First-principles data

| Crystal | Space group | Case | Method | Result |
|---|---|---|---|---|
| HfTiGe2O8 | I-4 | +0.8% biaxial strain in the (001) plane | DFT-PBEsol | onset energy of strong light absorption (abs. coeff. 10/μm) 2.738 eV; R(589 nm) 19.76 %; 589 nm refractive index 2.601; extinction coefficient at 589 nm 0.000; 193 nm refractive index 2.117; extinction coefficient at 193 nm 1.307 |
| TiCo₄Cu | F-43m, No. 216 | - | DFT-PBEsol | density of states N(E) averaged over approximately E_F ± 0.2 eV 1.345 states/eV per atom; DOS spin polarization near E_F -61.96 %; Voigt–Reuss–Hill shear modulus 83.89 GPa; Young's modulus (Voigt–Reuss–Hill average) 219.4 GPa; elastic tensor component C11 282.9 GPa; elastic tensor component C12 144.1 GPa |
| Ta₈Ru | I4/mmm, No. 139 | -1.5% biaxial strain in the (100) plane | PET-OMAD-S (machine-learned potential) | average volume per atom 17 A^3/atom |
| IrSn₂ | Fm-3m, No. 225 | +1.6% biaxial strain in the (001) plane, other dimensions held | HSEsol | density of states N(E) averaged over approximately E_F ± 0.2 eV 0.373 states/eV per atom; average Fermi velocity 8.596 10⁵ m/s |